Calculated properties

Crystal  Case  Theory  Remark  Result
ruthenium at a Σ5 (001) twist boundary in body-centered cubic molybdenum  1.01 solute atoms/nm²  r²SCAN  this method missed its lab check  lowest segregation energy E_seg,min with respect to the most stable solute site in bulk Mo (negative if bound) -1.13 eV
diffusion of C along the Mo(110)–TiN(111) coincidence boundary, TiN being Ti-terminated  near-coincidence 14:13 cell, rotated through 0.8°, TiN layer under 0.2% and -2.7% in-plane strain  GGA-PBEsol  the same calculation in r2SCAN missed its lab check; an idealized interface  segregation energy from the Mo lattice interior, most stable bulk site as reference (negative = stable segregation) -2.19 eV